Simulation summary

C interstitial near the nitrided SiO2/4H-SiC interface on the polar faces (5.6 Å into the amorphous SiO2 from interface 2, the C face, (000-1), of 4H-SiC against nitrided SiO2, bonded to 2 O + 1 Si at charge +2, bonded to 1 O + 2 Si at charge -2) was studied in HSE06 (remark: one site in one model; shallow levels aren't counted; includes a wider rearrangement of the stack; its rebonding leaves an atom further out short of a bond; involves a charge that breaks a bond of the interface's own; the defect moves or rebonds away from this site), where its stable charge with the Fermi level at the VBM of 4H-SiC equals 2 e and its stable charge with the Fermi level at the CBM of 4H-SiC equals -2 e.